Computed values

According to PW91, alpha-cristobalite-like CO2 (space group P41212) has a formation enthalpy of -0.85 eV/atom. According to LDA, tetragonal Pb2TiMoO6 (space group I4/m, no. 87) has a formation enthalpy of -2.24 eV/atom. According to PET-OMat-S (machine-learned potential), Ga3B2N5 (space group I-4m2) has a formation enthalpy of -0.48 eV/atom. According to PW91, orthorhombic ZrTaGe2 (space group Immm, no. 71) (remark: doubtful: it includes the strain energy of another functional's geometry) has a formation enthalpy of -0.32 eV/atom. According to BLYP, LiAuS (space group P63/mmc) has a formation enthalpy of -0.58 eV/atom. At the optB88-vdW level, rhombohedral ReSSe (space group R3m, no. 160) (remark: doubtful: it includes the strain energy of another functional's geometry) shows a formation enthalpy of -0.24 eV/atom. According to PET-MAD-S 1.6 (machine-learned potential), trigonal TaWMo2N4 (space group P3m1, no. 156) has a formation enthalpy of -0.38 eV/atom. According to r2SCAN, trigonal AuCuSnBi (space group P3m1, no. 156) has a formation enthalpy of 0.00 eV/atom. According to MACE-MPA-0+D3(BJ) (machine-learned potential), Zr3GeO8 (space group C2/m) has a formation enthalpy of -3.07 eV/atom. According to PET-OMat-S (machine-learned potential), monoclinic RbAlBr4 (space group P21/c, no. 14) has a formation enthalpy of -1.40 eV/atom. According to LDA, Ba2FeNbO6 (space group P4/mmm) (remark: doubtful: it includes the strain energy of another functional's geometry) has a formation enthalpy of -2.86 eV/atom. At the PBEsol level, orthorhombic digold trisulfide (space group Fdd2, no. 43) shows a formation enthalpy of 0.02 eV/atom.